Simulation summary

[LDA+SOC] HfNiC (space group P-62m): calculated band gap = 0.00 eV